{"formula": "ferroelectric orthorhombic hafnium(IV) oxide", "case": "V_O–F_O, charge 0, spin 1/2, on the O site with 3 Hf at a mean 2.10 Å and the O site with 4 Hf at a mean 2.18 Å, about C1 symmetry, nucleus: Hf with 7 O at 2.04 to 2.27 Å, 3.49 Å from the atom with the most spin", "xc": "r2SCAN on HSE06 geometries", "remark": "hardly checked against measurements for such a metal; the electron may be partly the host's own; the orbital term is left out, and may be large; the isotropic part lacks core polarization", "¹⁷⁷Hf isotropic hyperfine parameter a_iso [MHz]": 8.82, "¹⁷⁷Hf anisotropic hyperfine parameter b (A∥ = a + 2b) [MHz]": 0.39}